Calculated properties

- orthorhombic Li₂Mg₂S₃ (space group Imm2): HSE06+D3 total magnetic moment per atom 0.0 Bohr magnetons per atom
- triclinic Ti₈Ta₅N₁₅ (space group P1̄): r2SCAN average interband ε_2 from 800 to 2500 nm 52.5, average 700–1350 nm optical absorption per particle volume for a small spherical nanoparticle in water 3.8 μm² per μm³, average 400–700 nm optical absorption per particle volume for a small spherical nanoparticle in water 33.3 μm² per μm³
- orthorhombic FeCoAs₂ (space group Pmn2₁), double counting: fixed, bands: r2scan, kelvin: 600, wavelength: 5000: r²SCAN+DMFT at 600 K with no U on the anions and a fixed double counting band gap in the paramagnetic state (DMFT optics) 0.0 eV, reflectivity at 5000 nm (DMFT) 72 %, absorption coefficient at a wavelength of 5000 nm from dynamical mean-field theory 15.3 per μm, ratio of DMFT to DFT optical spectral weight up to 0.5 eV 96 %, share of incident solar energy absorbed by a flat surface in DMFT 48 %, visible light transmittance of a 10 nm metal film (DMFT) 24 %
- orthorhombic ScTaB₄ (space group Pbam): r2SCAN B_0 225 GPa
- LiSrB2 (space group P4/mmm): r²SCAN+rVV10 density ρ 2.32 g/cm^3, E_hull (compound itself excluded from the hull) 63 meV per atom, cohesive energy (E_coh) 4.29 eV per atom, density of states at the Fermi energy 0.36 per eV per atom
- tetragonal LaBr₂ (space group I4/mmm): rev-vdW-DF2 density ρ 5.70 g/cm^3, E_hull (compound itself excluded from the hull) -1 meV per atom, density of states at the Fermi energy 0.37 per eV per atom
- triclinic Tl₃InSe₃ (space group P1̄): r²SCAN+rVV10 total magnetic moment per atom 0.0 Bohr magnetons per atom
- Mg4CuAg3Sb4 (space group P-43m): r2SCAN density ρ 6.06 g/cm^3, E_hull (compound itself excluded from the hull) 17 meV per atom, cohesive energy (E_coh) 2.74 eV per atom, density of states at the Fermi energy 0.09 per eV per atom